compound  system  method  remark  electron barrier height for polarization directed away from the interface [eV]  n-type Schottky barrier with polarisation pointing towards the interface [eV]  p-type SBH (polarization away from the interface) [eV]  hole barrier height for polarization directed toward the interface [eV]
short-circuited TiN(111)/wz-Al0.67Sc0.33N(0001)/TiN(111) heterostructure with each electrode terminated by its Ti plane  d = 8 cation planes, chain-ordered alloy, rock-salt TiN strained to the film, ideal abrupt interfaces, one domain, Nb for the metal of the first electrode plane at the top interface, polarized away from the top interface  TASK on r2SCAN+rVV10 geometries  the same calculation in HSE06 missed its lab check; the electrode is strained by up to 5.6%  1.01  2.11  3.02  1.92
short-circuited Mo(110)/HfO2(001)/Mo(110) capacitor with a polar Pca2_1 film  8 cation planes thick, bcc Mo strained to fit the film, abrupt single-domain model, polarization counted from cubic fluorite, with 1/2 O added for each outermost cation at its top interface, polarized away from the top interface  PBEsol on r2SCAN+rVV10 geometries  the same calculation in HSE06 missed its lab check  1.50  2.10  2.91  2.31
short-circuited Mo(110)/Hf0.5Zr0.5O2(001)/Mo(110) capacitor with a polar Pca2_1 film  thickness 8 cation planes, ordered alloy, bcc Mo electrodes strained onto the film, abrupt single-domain, P with respect to cubic fluorite, top interface with its first electrode layer replaced by Ta, P directed toward the top  TASK on r2SCAN+rVV10 geometries  the same calculation in HSE06 missed its lab check  1.87  1.47  3.47  3.87